First-principles data

GGA-PBEsol predicts that a sheet of GeSbTe4Y (remark: doubtful) has an electron affinity of 5.29 eV.